ordered AlAs0.5Sb0.5 (space group Pmm2, No. 25) by DFT-r2SCAN → electron band mass 0.27 m_0
ordered InP0.8As0.2 (space group Imm2, No. 44) by PBEsol+D3(BJ) (remark: doubtful: the gap is so narrow that the bands may be inverted) → electron band mass 0.02 m_0
CsNO2 (space group Cm, No. 8) by DFT-r2SCAN (remark: doubtful) → electron band mass 5.76 m_0
Ca2SrTi2O7 (space group I4/mmm, No. 139) by r²SCAN+D3(BJ) → electron band mass 0.62 m_0
K2NaBi (space group F-43m) by mTASK → electron band mass 0.24 m_0
AgAuCuTaTe4 (space group P222, No. 16) by DFT-PBEsol → electron band mass 0.83 m_0
Rb2Ra2O3 (space group C2/m) by DFT-r2SCAN → electron band mass 0.40 m_0
Ca4As2HBr (space group R-3m) by DFT-PBEsol → electron band mass 0.62 m_0
Ag2In2S3Se (space group C2) by MS0 → electron band mass 0.11 m_0
Rb2InBr5 (space group P4/mmm, No. 123) by DFT-r2SCAN → electron band mass 0.49 m_0
HgZn2Te3 (space group Imm2, No. 44) by DFT (LDA) → electron band mass 0.05 m_0
PbSn2ZnSe3S (space group Cm, No. 8) by DFT-r2SCAN → electron band mass 0.40 m_0